Calculated properties

| Formula | Space group | Method | Distance to the next valence band [eV] |
|---|---|---|---|
| rhombohedral ZnIn2SnF6 | R-3 | r²SCAN | 1.22 |
| monoclinic Ca(NH2)2 (calcium amide) | P21/c | r²SCAN | 0.00 |
| tetragonal NaPrTiO4 | P4/nmm | r²SCAN | 0.00 |
| monoclinic HgBF4 | C2/m | r2SCAN+rVV10 | 1.52 |
| monoclinic KTl5Br6 | C2/m | r2SCAN+rVV10 | 0.21 |
| trigonal Cs2Sn(PO4)2 | P-3 | r²SCAN | 0.00 |
| orthorhombic Cs2RbAgCl4 | Cmcm | r2SCAN+rVV10 | 0.00 |
| trigonal RaMg2Bi2 | P-3m1 | r2SCAN+rVV10 | 0.00 |